hexagonal VRbBr3 (P6_3/mmc, no. 194), (10-10)-oriented surface, 19.0 Å slab by HSEsol -> VBM depth below vacuum 4.62 eV
tetragonal RuNdAsO (P4/nmm, no. 129) by PET-OMat-S (machine-learned potential) -> V/N 17.7 Å3/atom